DFT results

crystal & space group & functional & K$_{0}$ [GPa] \\
\hline
Hg$_{3}$AsSe$_{4}$I & P6$_{3}$mc & r²SCAN+rVV10 & 28 \\
Ti$_{4}$NbAl & Cmmm & r2SCAN & 128 \\